Relaxed structures from a DFT study of Au on Si's site next to Bi on Si's site in Si (Fd-3m)

They can include metastable forms and reference structures, such as a clean host or a free molecule. Learned potentials proposed many of the starting structures, and made any amorphous part.

A periodic cell (AuBiSi254, charge +1, net moment 1 μB), relaxed in DD-r2SCAN (8.5% exact exchange):
256
Lattice="-10.8755 10.8755 10.8755 10.8755 -10.8755 10.8755 10.8755 10.8755 -10.8755" pbc="T T T"
Si 8.164 10.87 -8.157
Si 10.846 8.164 -8.105
Si 9.492 6.789 -6.759
Si 6.799 9.515 -6.795
Si 9.513 12.233 -6.792
Si 14.956 6.767 -6.735
Si 12.204 9.518 -6.735
Si 10.873 5.436 -5.419
Si 16.322 5.409 -5.396
Si 8.138 8.161 -5.414
Si 5.437 10.876 -5.438
Si 10.846 10.885 -5.396
Si 8.151 13.597 -5.435
Si 9.511 4.074 -4.067
Si 14.954 4.058 -4.051
Si 6.784 6.795 -4.066
Si 12.232 6.795 -4.061
Si 4.078 9.516 -4.079
Si 9.495 9.517 -4.051
Si 6.792 12.238 -4.076
Si 10.877 2.716 -2.714
Si 16.319 2.702 -2.703
Si 8.153 5.439 -2.714
Si 13.596 5.433 -2.708
Si 5.429 8.159 -2.712
Si 10.87 8.159 -2.708
Si 2.72 10.876 -2.72
Si 8.139 10.882 -2.703
Si 5.425 13.6 -2.722
Si 4.059 17.639 -1.55
Si 4.074 1.386 -1.387
Si 9.517 1.357 -1.358
Si 1.361 4.076 -1.359
Si 6.795 4.079 -1.358
Si 12.235 4.075 -1.354
Si 17.689 4.059 -1.355
Si 4.072 6.796 -1.357
Si 9.512 6.798 -1.354
Si 6.785 9.517 -1.351
Si 4.075 12.237 -1.359
Si 9.496 12.252 -1.355
Si 6.759 14.988 -1.363
Si 1.37 9.519 -1.35
Au 2.449 18.763 -0.18
Si 5.562 0.124 -0.094
Si 2.724 2.722 0.004
Si 8.18 2.743 -0.002
Si 13.595 2.713 0
Si 19.055 2.692 0.003
Si 0.003 5.434 0.003
Si 5.434 5.438 -0.002
Si 10.883 5.446 -0.001
Si 2.72 8.156 0.005
Si 8.15 8.158 0
Si 0.004 10.877 0.001
Si 5.43 10.879 0.004
Si 2.712 13.595 -0.003
Si 8.129 13.618 0.003
Si 5.367 16.374 0.002
Si 0.06 21.681 0.002
Si 9.521 -1.36 1.364
Si 1.345 1.374 1.358
Si 6.839 1.401 1.379
Si 12.235 1.353 1.356
Si 17.679 1.35 1.359
Si 4.077 4.084 1.365
Si 9.53 4.093 1.359
Si 14.957 4.071 1.356
Si 1.361 6.795 1.361
Si 6.79 6.798 1.356
Si 12.238 6.801 1.357
Si -1.354 9.516 1.357
Si 4.073 9.518 1.359
Si 9.509 9.52 1.356
Si 1.359 12.236 1.363
Si 6.787 12.242 1.359
Si 4.061 14.961 1.359
Si -1.353 20.375 1.359
Si 1.233 17.547 1.493
Si 10.876 -2.722 2.725
Si 16.314 -2.718 2.72
Si 8.169 -0.001 2.728
Si 13.592 -0.011 2.711
Si -0.017 2.729 2.722
Si 5.436 2.732 2.728
Si 10.875 2.713 2.709
Si 16.316 2.712 2.714
Si 2.715 5.439 2.725
Si 8.15 5.438 2.709
Si 13.595 5.433 2.709
Si 0.004 8.158 2.716
Si 5.426 8.155 2.711
Si 10.87 8.158 2.709
Si 2.72 10.877 2.72
Si 8.15 10.879 2.714
Si 0.001 13.595 2.722
Si 5.432 13.602 2.719
Si -2.719 16.315 2.722
Si 2.726 16.285 2.77
Si 5.599 -2.822 2.908
Si 2.615 0.162 2.908
Si 9.516 -4.08 4.084
Si 14.952 -4.074 4.076
Si 12.235 -1.361 4.08
Si 14.957 1.342 4.06
Si 9.522 1.362 4.084
Si 1.358 4.079 4.084
Si 6.799 4.085 4.084
Si 12.234 4.068 4.06
Si -1.354 6.794 4.069
Si 4.076 6.798 4.081
Si 9.506 6.797 4.06
Si 1.363 9.515 4.076
Si 6.779 9.519 4.06
Si -1.359 12.233 4.079
Si 4.076 12.238 4.081
Si 1.351 14.931 4.116
Si -4.081 14.955 4.079
Si 6.795 14.951 4.083
Si 6.864 -1.34 4.163
Si 4.097 1.427 4.163
Si 10.877 -5.442 5.44
Si 16.312 -5.43 5.432
Si 13.594 -2.719 5.439
Si 10.879 -0.003 5.442
Si 8.156 2.718 5.44
Si 13.587 2.691 5.405
Si -0.005 5.44 5.44
Si 5.434 5.442 5.442
Si 10.86 5.423 5.404
Si 16.31 5.435 5.423
Si 8.129 8.15 5.405
Si -2.71 8.162 5.419
Si 2.718 8.157 5.439
Si 13.59 8.153 5.411
Si 0.007 10.875 5.432
Si 5.438 10.875 5.437
Si 10.872 10.872 5.423
Si -2.716 13.598 5.434
Si 8.159 13.589 5.44
Si 2.722 -2.715 5.468
Si 8.201 -2.724 5.491
Si 5.442 0.005 5.472
Si 2.713 2.764 5.491
Si 2.723 13.577 5.461
Si 14.954 4.038 6.744
Si 12.219 6.782 6.743
Si 9.476 9.517 6.744
Si 6.806 -4.084 6.816
Si 12.236 -4.079 6.799
Si 4.081 -1.357 6.823
Si 9.546 -1.357 6.831
Si 1.354 1.369 6.816
Si 6.805 1.367 6.816
Si 12.236 1.357 6.795
Si -1.367 4.081 6.8
Si 4.08 4.109 6.831
Si 9.516 4.079 6.794
Si -4.067 6.794 6.768
Si 1.358 6.798 6.799
Si 6.795 6.799 6.795
Si -1.349 9.513 6.783
Si 4.078 9.516 6.797
Si -4.078 12.236 6.788
Si 1.357 12.222 6.81
Si 6.8 12.231 6.8
Si 13.566 5.384 8.072
Si 10.821 8.129 8.072
Si -5.425 8.184 8.105
Si -2.701 10.879 8.133
Si -5.435 13.613 8.133
Si 8.166 -5.447 8.168
Si 13.594 -5.439 8.155
Si 5.443 -2.723 8.17
Si 10.895 -2.722 8.176
Si 2.714 0.006 8.17
Si 8.163 -0.001 8.167
Si -0.01 2.729 8.168
Si 5.436 2.726 8.167
Si 10.873 2.717 8.153
Si -2.73 5.448 8.158
Si 8.154 5.436 8.153
Si 2.715 5.458 8.176
Si -0.002 8.156 8.155
Si 5.438 8.158 8.156
Si 2.72 10.867 8.164
Si 8.162 10.863 8.154
Si 12.201 9.497 9.325
Si 4.083 -4.085 9.522
Si 9.523 -4.081 9.522
Si 1.352 -1.354 9.522
Si 6.801 -1.36 9.523
Si 4.077 1.364 9.523
Si 9.519 1.36 9.52
Si 1.357 4.086 9.522
Si 6.797 4.081 9.52
Si 12.232 4.074 9.511
Si -1.363 6.8 9.517
Si 4.08 6.809 9.526
Si 9.512 6.795 9.511
Si -4.052 9.512 9.488
Si 1.358 9.51 9.518
Si 6.799 9.513 9.516
Si 4.079 12.224 9.525
Si 9.55 12.197 9.512
Si 5.448 -5.45 10.877
Si 2.719 -2.718 10.875
Si 8.162 -2.72 10.877
Si -0.013 0.011 10.877
Si 5.433 -0.004 10.875
Si 2.717 2.725 10.877
Si 8.14 2.703 10.873
Si -0.004 5.442 10.879
Si 5.439 5.443 10.877
Si 10.844 5.406 10.873
Si -2.716 8.162 10.88
Si 2.718 8.158 10.881
Si 8.156 8.151 10.873
Si 0 10.872 10.874
Si 5.441 10.868 10.879
Si 9.51 -6.794 12.233
Si 6.798 -4.079 12.23
Si 4.077 -1.361 12.231
Si 1.358 1.361 12.23
Si 6.788 1.351 12.235
Si -1.356 4.073 12.233
Si 4.078 4.084 12.232
Si 9.488 4.051 12.241
Si -4.064 6.784 12.234
Si 1.357 6.799 12.236
Si 6.798 6.798 12.239
Si 4.08 9.511 12.235
Bi -6.85 9.464 12.263
Si 8.153 -5.436 13.591
Si 5.439 -2.719 13.585
Si 2.718 0.002 13.585
Si 8.163 0.002 13.586
Si 0.002 2.716 13.591
Si 5.439 2.726 13.586
Si -2.709 5.421 13.597
Si 2.72 5.442 13.591
Si 6.798 -6.8 14.946
Si 4.08 -4.081 14.937
Si 1.356 -1.357 14.937
Si 6.804 -1.359 14.937
Si -1.363 1.361 14.946
Si 4.078 1.367 14.937
Si 1.356 4.084 14.945
Si 5.45 0.012 16.282
Si 2.723 2.728 16.295
Si 4.086 -1.351 17.619
Si 1.355 1.372 17.644
Si -1.357 4.072 17.676
Si 4.075 4.089 17.659
Si 2.746 0.013 18.98
Si 0.01 2.709 19.034

A periodic cell (AuBiSi254), relaxed in DD-r2SCAN (8.5% exact exchange):
256
Lattice="-10.8755 10.8755 10.8755 10.8755 -10.8755 10.8755 10.8755 10.8755 -10.8755" pbc="T T T"
Si 10.768 8.175 -8.053
Si 14.948 6.782 -6.77
Si 9.507 12.234 -6.793
Si 9.447 6.792 -6.729
Si 12.195 9.52 -6.743
Si 10.867 5.442 -5.428
Si 16.311 5.422 -5.419
Si 8.107 8.159 -5.392
Si 10.845 10.884 -5.4
Si 9.513 4.077 -4.072
Si 14.954 4.067 -4.066
Si 12.232 6.798 -4.071
Si 4.072 9.52 -4.071
Si 9.491 9.515 -4.053
Si 6.793 12.239 -4.075
Si 6.764 6.794 -4.048
Si 10.883 2.724 -2.72
Si 2.717 5.43 -2.715
Si 8.15 5.437 -2.714
Si 13.598 5.439 -2.716
Si 5.418 8.16 -2.7
Si 10.869 8.157 -2.713
Si 2.719 10.886 -2.714
Si 8.142 10.881 -2.704
Si 5.435 13.604 -2.723
Si 9.529 1.364 -1.362
Si 1.362 4.064 -1.356
Si 6.795 4.072 -1.357
Si 12.238 4.083 -1.359
Si 17.682 4.065 -1.358
Si 4.068 6.793 -1.351
Si 9.51 6.798 -1.356
Si 12.23 9.516 -1.356
Si 4.076 12.251 -1.357
Si 1.364 14.993 -1.355
Si 1.371 9.523 -1.347
Si 6.784 9.521 -1.349
Au 2.496 18.601 -0.225
Si 5.584 0.116 -0.088
Si 2.723 2.705 0.005
Si 8.191 2.746 -0.001
Si 13.595 2.719 -0.002
Si 19.043 2.698 0.001
Si 0.003 5.43 -0.001
Si 5.435 5.433 -0.001
Si 10.886 5.451 -0.002
Si 2.723 8.158 0.005
Si 8.15 8.159 0.001
Si 0.004 10.886 0.001
Si 5.431 10.888 0.004
Si 10.869 10.879 0.001
Si 2.712 13.617 -0.006
Si 0.024 21.683 0.017
Si 4.055 15.008 1.336
Si 9.531 -1.36 1.363
Si 20.36 -1.365 1.378
Si 1.34 1.362 1.361
Si 6.855 1.401 1.373
Si 12.238 1.357 1.356
Si 17.664 1.359 1.359
Si 4.079 4.073 1.361
Si 9.536 4.097 1.359
Si 14.953 4.079 1.357
Si 1.367 6.793 1.35
Si 6.791 6.796 1.357
Si 12.237 6.805 1.359
Si -1.353 9.52 1.354
Si 4.076 9.523 1.358
Si 9.507 9.522 1.358
Si 1.361 12.251 1.358
Si 6.786 12.256 1.359
Si 1.119 17.683 1.446
Si 10.882 -2.722 2.728
Si 16.306 -2.72 2.722
Si 8.18 0 2.728
Si 13.593 -0.012 2.709
Si 19.012 0.005 2.728
Si -0.017 2.724 2.718
Si 5.44 2.72 2.722
Si 10.88 2.719 2.713
Si 16.309 2.719 2.714
Si 2.717 5.433 2.717
Si 8.153 5.438 2.712
Si 13.594 5.439 2.714
Si 0.019 8.16 2.699
Si 5.428 8.157 2.71
Si 10.869 8.16 2.714
Si 2.722 10.888 2.713
Si 8.147 10.886 2.716
Si -0.005 13.605 2.716
Si 5.42 13.632 2.702
Si 2.683 16.374 2.688
Si 5.609 -2.808 2.89
Si 2.63 0.117 2.866
Si -1.33 6.794 4.046
Si 9.523 -4.084 4.086
Si 14.948 -4.077 4.081
Si 12.237 -1.358 4.085
Si 17.659 -1.36 4.089
Si 14.952 1.342 4.059
Si 4.091 1.401 4.137
Si 9.528 1.364 4.086
Si 1.361 4.073 4.077
Si 6.799 4.079 4.08
Si 12.236 4.074 4.067
Si 4.075 6.796 4.073
Si 9.508 6.797 4.067
Si 1.369 9.521 4.066
Si 6.781 9.522 4.063
Si 12.233 9.513 4.073
Si -1.356 12.239 4.075
Si 9.516 12.232 4.08
Si 4.077 12.256 4.068
Si 1.354 14.979 4.068
Si 6.875 -1.343 4.157
Si 16.304 -5.437 5.439
Si 13.593 -2.719 5.445
Si 10.884 0.004 5.449
Si 16.305 0.003 5.443
Si -2.723 2.722 5.439
Si 8.158 2.719 5.44
Si 13.593 2.693 5.405
Si 0.004 5.437 5.432
Si 5.43 5.438 5.435
Si 10.868 5.431 5.418
Si -2.673 8.159 5.389
Si 2.719 8.159 5.432
Si 8.129 8.151 5.411
Si 13.594 8.151 5.425
Si 0.014 10.881 5.424
Si 5.433 10.886 5.429
Si 10.873 10.863 5.439
Si -2.718 13.597 5.434
Si 2.716 13.61 5.429
Si 8.156 13.592 5.438
Si 2.719 -2.713 5.454
Si 8.208 -2.724 5.489
Si 5.446 0 5.462
Si 2.717 2.746 5.473
Si 14.954 4.04 6.746
Si -4.01 6.792 6.729
Si 6.804 -4.084 6.805
Si 12.237 -4.082 6.804
Si 4.081 -1.36 6.813
Si 9.55 -1.357 6.832
Si 1.356 1.364 6.811
Si 6.804 1.364 6.81
Si 12.237 1.37 6.803
Si -1.354 4.077 6.794
Si 4.077 4.097 6.818
Si 9.515 4.083 6.797
Si 1.363 6.798 6.792
Si 6.785 6.797 6.789
Si 12.231 6.779 6.768
Si -1.335 9.515 6.773
Si 4.076 9.522 6.789
Si 9.481 9.506 6.763
Si -4.075 12.234 6.79
Si 1.362 12.243 6.789
Si 6.798 12.232 6.798
Si -2.709 5.441 8.148
Si 8.135 5.431 8.149
Si 13.615 5.408 8.087
Si 10.817 8.114 8.1
Si -5.334 8.174 8.05
Si -2.682 10.884 8.127
Si -5.439 13.599 8.141
Si 8.164 -5.448 8.162
Si 5.446 -2.722 8.164
Si 10.897 -2.721 8.179
Si 2.715 -0.001 8.164
Si 8.167 0.004 8.165
Si -0.001 2.723 8.164
Si 5.431 2.718 8.162
Si 10.884 2.741 8.166
Si 2.716 5.45 8.167
Si 0.005 8.157 8.151
Si 5.432 8.16 8.151
Si -8.141 10.806 8.184
Si 2.719 10.879 8.15
Si 8.157 10.863 8.155
Si 5.439 13.584 8.163
Si -6.708 6.803 9.277
Si 4.084 -4.081 9.518
Si 9.522 -4.082 9.519
Si 6.803 -1.358 9.519
Si -1.368 1.367 9.52
Si 4.074 1.357 9.52
Si 9.521 1.37 9.518
Si -4.088 4.102 9.511
Si 1.36 4.083 9.52
Si 6.785 4.074 9.518
Si -1.352 6.798 9.513
Si 4.077 6.805 9.519
Si 9.485 6.779 9.513
Si 12.166 9.419 9.452
Si -4.025 9.519 9.477
Si 1.362 9.516 9.511
Si 6.79 9.513 9.515
Si -6.796 12.237 9.498
Si 4.076 12.231 9.518
Si 9.534 12.198 9.524
Si -5.467 5.496 10.84
Si 5.445 -5.445 10.875
Si 2.719 -2.72 10.875
Si 8.163 -2.719 10.875
Si 5.428 -0.011 10.875
Si -2.727 2.733 10.873
Si 2.716 2.719 10.877
Si 8.124 2.694 10.875
Si 0.002 5.439 10.88
Si 5.432 5.439 10.876
Si 10.805 5.409 10.895
Si -2.703 8.162 10.877
Si 2.717 8.155 10.877
Si 8.143 8.151 10.875
Si 0.007 10.875 10.872
Si 5.433 10.871 10.875
Si 9.509 -6.797 12.23
Si 6.799 -4.077 12.23
Si 4.074 -1.366 12.234
Si 6.778 1.343 12.234
Si 1.361 1.355 12.234
Si 9.465 4.041 12.235
Si -1.347 4.067 12.236
Si 4.075 4.079 12.235
Si -4.051 6.781 12.229
Si 1.361 6.794 12.241
Si 6.788 6.795 12.24
Bi -6.841 9.416 12.193
Si 4.076 9.509 12.232
Si 8.157 -5.437 13.586
Si 5.44 -2.72 13.589
Si 2.718 -0.004 13.591
Si 8.161 0.003 13.587
Si 0.006 2.709 13.597
Si 5.432 2.719 13.591
Si -2.7 5.422 13.593
Si 2.718 5.431 13.603
Si 8.143 5.434 13.602
Si 6.799 -6.799 14.944
Si 4.083 -4.081 14.946
Si 6.807 -1.36 14.941
Si 4.077 1.359 14.946
Si -4.08 4.082 14.953
Si 1.36 4.064 14.964
Si 6.786 4.077 14.957
Si 5.444 -5.441 16.3
Si 5.445 0.005 16.295
Si 2.719 2.697 16.326
Si 0.004 5.427 16.321
Si 4.096 -1.366 17.643
Si 1.367 1.321 17.693
Si -1.353 4.062 17.68
Si 4.072 4.078 17.667
Si 0.008 2.692 19.042

A periodic cell (AuBiSi254, charge -1, net moment 1 μB), relaxed in DD-r2SCAN (8.5% exact exchange):
256
Lattice="-10.8755 10.8755 10.8755 10.8755 -10.8755 10.8755 10.8755 10.8755 -10.8755" pbc="T T T"
Si 9.508 9.513 -9.508
Si 10.805 8.154 -8.092
Si 6.791 9.515 -6.792
Si 12.196 9.518 -6.76
Si 9.509 12.235 -6.795
Si 9.468 6.798 -6.749
Si 10.869 5.437 -5.434
Si 16.308 5.422 -5.423
Si 8.119 8.154 -5.404
Si 10.85 10.879 -5.409
Si 8.153 13.595 -5.437
Si 5.44 16.307 -5.442
Si 9.514 4.078 -4.075
Si 6.771 6.796 -4.056
Si 12.232 6.796 -4.077
Si 4.074 9.519 -4.074
Si 9.495 9.514 -4.06
Si 6.794 12.235 -4.075
Si 10.88 2.721 -2.719
Si 2.716 5.434 -2.717
Si 8.153 5.439 -2.716
Si 13.596 5.438 -2.719
Si 5.421 8.159 -2.704
Si 10.872 8.156 -2.717
Si 2.718 10.883 -2.716
Si 8.146 10.876 -2.708
Si 5.437 13.599 -2.724
Si 9.523 1.363 -1.362
Si 14.953 1.354 -1.355
Si 1.359 4.07 -1.358
Si 6.797 4.079 -1.359
Si 12.237 4.081 -1.359
Si 17.67 4.077 -1.358
Si 4.07 6.795 -1.353
Si 9.514 6.799 -1.357
Si 1.366 9.521 -1.352
Si 6.787 9.519 -1.35
Si 12.234 9.512 -1.358
Si 4.076 12.246 -1.358
Si 9.518 12.229 -1.356
Si 1.362 14.984 -1.355
Si 20.393 1.351 -1.35
Au 2.425 18.592 -0.292
Si 5.572 0.123 -0.087
Si 10.878 0 -0.002
Si 2.721 2.713 0.004
Si 8.189 2.749 0
Si 13.595 2.719 0
Si 19.028 2.717 -0.003
Si 0 5.434 -0.001
Si 5.436 5.437 0
Si 10.887 5.451 -0.001
Si 2.72 8.158 0.002
Si 8.153 8.159 0.002
Si 13.593 8.154 0
Si 0.001 10.883 0.001
Si 5.431 10.884 0.003
Si 10.877 10.871 0.001
Si 2.713 13.611 -0.004
Si 0.006 21.728 -0.002
Si 4.06 14.994 1.343
Si 9.522 -1.361 1.36
Si 1.331 1.378 1.363
Si 6.849 1.405 1.367
Si 12.235 1.358 1.357
Si 17.669 1.359 1.359
Si 4.077 4.078 1.36
Si 9.536 4.099 1.359
Si 14.952 4.079 1.36
Si 1.364 6.795 1.352
Si 6.794 6.797 1.359
Si 12.238 6.803 1.362
Si -1.357 9.519 1.356
Si 4.074 9.521 1.357
Si 9.511 9.519 1.361
Si 1.359 12.246 1.358
Si 6.79 12.247 1.361
Si 1.181 17.627 1.446
Si 10.877 -2.721 2.723
Si 16.312 -2.719 2.718
Si 8.169 0 2.723
Si 13.593 -0.015 2.705
Si 19.025 0 2.719
Si -0.02 2.735 2.719
Si 5.439 2.724 2.722
Si 10.878 2.72 2.716
Si 16.311 2.717 2.715
Si 2.717 5.437 2.719
Si 8.157 5.44 2.717
Si 13.594 5.438 2.72
Si 0.013 8.159 2.704
Si 5.428 8.158 2.711
Si 10.872 8.159 2.72
Si 2.72 10.884 2.714
Si 8.149 10.882 2.718
Si -0.007 13.599 2.719
Si 5.421 13.62 2.704
Si -2.725 16.307 2.723
Si 2.677 16.331 2.713
Si 5.566 -2.802 2.849
Si 2.63 0.123 2.854
Si 14.951 -4.074 4.076
Si 6.848 -1.353 4.131
Si 12.235 -1.36 4.081
Si 14.952 1.337 4.056
Si 4.084 1.405 4.131
Si 9.521 1.362 4.083
Si 1.358 4.079 4.08
Si 6.799 4.081 4.081
Si 12.234 4.074 4.075
Si -1.339 6.796 4.053
Si 4.076 6.797 4.077
Si 9.512 6.796 4.076
Si -4.075 9.515 4.074
Si 1.367 9.519 4.069
Si 6.783 9.518 4.065
Si 12.234 9.514 4.081
Si -1.358 12.235 4.076
Si 4.078 12.247 4.073
Si 9.517 12.231 4.081
Si 1.361 14.951 4.087
Si 6.794 14.954 4.076
Si 4.068 17.648 4.098
Si 10.877 -5.442 5.44
Si 16.306 -5.433 5.434
Si 2.718 -2.715 5.443
Si 13.593 -2.719 5.441
Si 10.879 0.001 5.444
Si 16.309 -0.001 5.438
Si 8.159 2.721 5.442
Si 13.594 2.685 5.402
Si 0.002 5.439 5.435
Si 5.434 5.44 5.439
Si 10.877 5.438 5.434
Si -2.687 8.154 5.402
Si 2.719 8.159 5.435
Si 8.134 8.155 5.417
Si 13.593 8.152 5.439
Si 0.009 10.876 5.428
Si 5.435 10.882 5.432
Si 10.873 10.869 5.443
Si -2.72 13.595 5.435
Si 2.713 13.588 5.445
Si 8.154 13.593 5.437
Si 8.19 -2.721 5.473
Si 5.44 0 5.452
Si 2.717 2.749 5.472
Si 14.947 4.032 6.747
Si 6.798 -4.083 6.8
Si 12.235 -4.08 6.8
Si 4.077 -1.361 6.805
Si 9.538 -1.36 6.82
Si 1.355 1.363 6.806
Si 6.8 1.362 6.804
Si 12.234 1.365 6.799
Si -1.357 4.078 6.796
Si 4.076 4.099 6.819
Si 9.518 4.082 6.8
Si -4.032 6.798 6.751
Si 1.36 6.799 6.797
Si 6.794 6.796 6.795
Si 12.238 6.786 6.796
Si -6.79 9.513 6.791
Si -1.342 9.514 6.777
Si 4.079 9.519 6.794
Si 9.489 9.503 6.772
Si -4.078 12.235 6.792
Si 1.361 12.229 6.801
Si 6.799 12.231 6.8
Si 4.076 14.94 6.808
Si 13.624 5.396 8.099
Si 10.843 8.147 8.126
Si -5.375 8.154 8.088
Si -2.692 10.879 8.133
Si -5.439 13.611 8.138
Si 8.158 -5.442 8.159
Si 5.441 -2.721 8.159
Si 10.889 -2.72 8.172
Si 2.716 0 8.16
Si 8.162 0.001 8.162
Si -0.001 2.721 8.162
Si 5.433 2.72 8.161
Si 10.884 2.733 8.167
Si -2.716 5.437 8.152
Si 8.152 5.438 8.159
Si 2.717 5.451 8.169
Si 0 8.156 8.155
Si 5.438 8.159 8.154
Si -8.16 10.853 8.164
Si 2.719 10.871 8.16
Si 8.161 10.869 8.156
Si 5.438 13.586 8.163
Si -6.713 6.752 9.339
Si 4.078 -4.079 9.517
Si 9.518 -4.08 9.518
Si 6.798 -1.36 9.517
Si 4.075 1.358 9.518
Si 9.516 1.365 9.516
Si -4.071 4.076 9.519
Si 1.358 4.081 9.52
Si 6.792 4.074 9.517
Si -1.36 6.796 9.515
Si 4.08 6.803 9.52
Si 9.513 6.786 9.521
Si -4.042 9.518 9.479
Si 1.359 9.512 9.516
Si 6.799 9.514 9.516
Si 12.178 9.5 9.46
Si -6.795 12.253 9.489
Si -5.446 5.456 10.835
Si 5.436 -5.438 10.876
Si 8.158 -2.719 10.876
Si 5.423 -0.015 10.876
Si -2.714 2.712 10.872
Si 2.717 2.719 10.877
Si 8.12 2.685 10.877
Si -0.002 5.438 10.878
Si 5.437 5.438 10.876
Si 10.816 5.396 10.907
Si -2.715 8.16 10.876
Si 2.717 8.154 10.876
Si 8.157 8.152 10.875
Si 5.438 10.871 10.875
Bi -6.901 9.414 12.132
Si 9.502 -6.789 12.231
Si 6.793 -4.074 12.233
Si 4.07 -1.368 12.237
Si 6.773 1.337 12.235
Si 1.362 1.354 12.236
Si 9.465 4.032 12.23
Si -1.35 4.064 12.234
Si 4.077 4.079 12.234
Si -4.061 6.772 12.226
Si 1.358 6.796 12.236
Si 6.797 6.795 12.237
Si 4.078 9.508 12.228
Si 8.152 -5.433 13.589
Si 5.435 -2.719 13.595
Si 2.717 -0.004 13.596
Si 8.155 -0.001 13.592
Si 0.004 2.711 13.596
Si 5.433 2.717 13.593
Si -2.705 5.422 13.59
Si 2.718 5.438 13.594
Si 6.796 -6.797 14.948
Si 4.079 -4.08 14.955
Si 4.076 1.359 14.951
Si 1.36 4.077 14.952
Si 6.79 4.079 14.954
Si -1.358 6.792 14.956
Si 5.436 0 16.308
Si 2.715 2.717 16.31
Si 1.367 1.352 17.675
Si -1.358 4.071 17.676
Si 4.073 4.086 17.66
Si 0.002 2.706 19.036
